Simulation summary

[r²SCAN+rVV10] Fe4S3 (space group P-1, triclinic): energy of formation = -0.35 eV per atom
[r²SCAN+U+rVV10] MnF2 (space group Pa-3, cubic): net moment per magnetic atom with spins free to turn = 0.00 μB
[DFT-r2SCAN] LaCoGe (space group P4/nmm, tetragonal): net moment = 0.00 μB per atom
[r²SCAN+rVV10] Pt3InAs5 (space group R3m, rhombohedral): energy of formation = -0.28 eV per atom
[r²SCAN+rVV10] NbNi3P3 (space group Pnma, orthorhombic): density = 6.63 g/cm³, energy above competing phases = 95 meV/atom, cohesive energy = 5.20 eV/atom, states at Fermi level = 0.34 per eV per atom
[r²SCAN+rVV10] HgGeMoBr6 (space group P-1, triclinic): density = 4.93 g/cm³, energy above competing phases = 95 meV/atom, cohesive energy = 2.74 eV/atom
[DFT-r2SCAN] BaCr2Te4 (space group Pnma): computed least direct gap = 0.42 eV
[r²SCAN+rVV10] HfNi4As4 (space group P2_1/m, monoclinic): density = 9.08 g/cm³, energy above competing phases = 25 meV/atom, cohesive energy = 4.79 eV/atom, states at Fermi level = 0.39 per eV per atom